titanium tin oxide TiSn4O10 (space group P-1, triclinic), electrons | r2SCAN with spin–orbit coupling | thermopower at 600 K for a doping level of 1e+18 cm⁻³ -680 μV K⁻¹ | thermopower at 600 K for a doping level of 1e+19 cm⁻³ -482 μV K⁻¹ | thermopower at 600 K for a doping level of 1e+20 cm⁻³ -286 μV K⁻¹ | thermopower at 600 K for a doping level of 1e+21 cm⁻³ -101 μV K⁻¹
CaPtSbO6 (space group P-31c, trigonal) | r2SCAN | mean phonon frequency 365 cm-1 | Debye temperature from the mean phonon frequency 700 K | largest gap in the vibrational density of states (VDOS) 93 cm-1 | vibrational energy at 0 K 67.9 meV atom⁻¹ | specific heat at constant volume at 298 K 0.374 J/g·K
alpha-UO2(OH)2, at a temperature of 300 K | r2SCAN+rVV10 | heat-carrier mean free path (median) 31 nm | median group velocity of heat-carrying phonons 2.6 km/s | median relaxation time of heat-carrying phonons 10 ps
aluminate sodalite Sr4Al6WO16 (space group I-43m, cubic) | r2SCAN | shortest Al–O distance 1.74 Å | shortest W–O distance 1.77 Å | shortest Sr–O distance 2.41 Å